Crystal  Symmetry  System  Functional  Result  expt.
ZrNiSi2  Pmn21  +1% biaxial strain in the (001) plane, other dimensions held  DFT (LDA)  average DOS within approximately ±0.2 eV of the Fermi level 0.285 states/eV per atom  -
Co₄WNb  F4̄3m, cubic  -  WC  average DOS within approximately ±0.2 eV of the Fermi level 1.705 states/eV per atom; max. atomic spin moment m_s 0.000 μB  -
SiC  P3m1, trigonal  -  vdW-DF-cx  average DOS within approximately ±0.2 eV of the Fermi level 0.314 states/eV per atom  -
ordered Hf₁.₅Zr₀.₅N  Amm2, orthorhombic  at 20 GPa  DFT (r2SCAN)  average DOS within approximately ±0.2 eV of the Fermi level 0.381 states/eV per atom  -
W  Im3̄m, cubic  -  AM05  average DOS within approximately ±0.2 eV of the Fermi level 0.442 states/eV per atom; mean carrier speed at the Fermi energy 8.300 10⁵ m/s; isotropic shear modulus μ (Hill approximation) 160.5 GPa; VRH-averaged elastic modulus E 415.5 GPa; elastic constant C11 564.4 GPa; elastic constant C12 223.3 GPa  shear modulus 150 GPa (approximate), Young's modulus 410 GPa (bcc, 293 K), C11 517 GPa (single crystal, 298 K), C12 198 GPa (bcc)
InCr₃N  Pm3̄m, cubic  -  DFT (PBE)  average DOS within approximately ±0.2 eV of the Fermi level 1.163 states/eV per atom  -
ZnPdMg₂  P4/mmm, tetragonal  +0.5% uniaxial strain along [001]  DFT (PBE)  average DOS within approximately ±0.2 eV of the Fermi level 0.314 states/eV per atom; strain-induced change in total energy 0.099 meV/atom; stress along the uniaxial loading direction (positive for tension) 0.299 GPa  -
rocksalt YSb  Fm3̄m, cubic  -  DFT (PBE)  average DOS within approximately ±0.2 eV of the Fermi level 0.143 states/eV per atom; isotropic shear modulus μ (Hill approximation) 36.00 GPa; VRH-averaged elastic modulus E 90.22 GPa; elastic constant C11 147.2 GPa; elastic constant C12 17.73 GPa; elastic constant C44 23.78 GPa  -
MoSi2-type PdZr₂  I4/mmm, tetragonal  -  r²SCAN+rVV10  average DOS within approximately ±0.2 eV of the Fermi level 0.628 states/eV per atom; mean carrier speed at the Fermi energy 4.584 10⁵ m/s; isotropic shear modulus μ (Hill approximation) 52.72 GPa; VRH-averaged elastic modulus E 139.8 GPa; elastic constant C11 216.1 GPa; elastic constant C12 90.22 GPa  -
Sn₂Zn₂Au  Ccc2, orthorhombic  -  DFT (PBE)  average DOS within approximately ±0.2 eV of the Fermi level 0.399 states/eV per atom  -
WReS4  P-6m2  -  DFT (LDA)  average DOS within approximately ±0.2 eV of the Fermi level 0.583 states/eV per atom  -
Bi₂Cs₃  C2/c, monoclinic  +1% uniaxial strain along [100]  DFT (PBEsol)  average DOS within approximately ±0.2 eV of the Fermi level 1.167 states/eV per atom; strain-induced change in total energy 0.103 meV/atom; stress along the uniaxial loading direction (positive for tension) 0.097 GPa  -